Computed values

InSc2Al3N6 in Amm2 by DFT-r2SCAN => hole conductivity effective mass (directional harmonic mean) 0.659 mₑ
ReSeTe in P3m1, no. 156, in the WSeTe lattice by DFT (LDA) => net magnetization 0.00 μ_B/atom
RbLi₆BiO₆ in R-3m, no. 166 by DFT-PBE => elastic modulus C13 36.07 GPa, elastic modulus C33 171.4 GPa, elastic modulus C44 47.15 GPa, ν_VRH 0.250, polycrystalline P-wave velocity 5.594 km s⁻¹, transverse elastic wave velocity in the polycrystal 3.229 km s⁻¹
RhCuSbAs in P3m1, no. 156 by PET-OMat-S (machine-learned potential) => atomic volume 18.2 Å3/atom
ordered Ta₀.₂₅Nb₀.₇₅N in Pmm2, no. 25, uniaxial [010] strain of +3% by HSE06@PBE => calculated lowest direct bandgap 1.028 eV
GeBrI, free-standing 2D crystal, both in-plane lattice constants changed by +1.5% by HSE06@PBE => calculated lowest direct bandgap 3.515 eV
ordered In₀.₅Ga₀.₅O, free-standing 2D crystal by DFT-PBEsol (remark: doubtful) => electron affinity χ 5.49 eV
ordered Na₀.₅Li₀.₅Ta₀.₅Nb₀.₅O₃ in R3, no. 146 by r2SCAN+rVV10 => hole conductivity effective mass (directional harmonic mean) 2.351 mₑ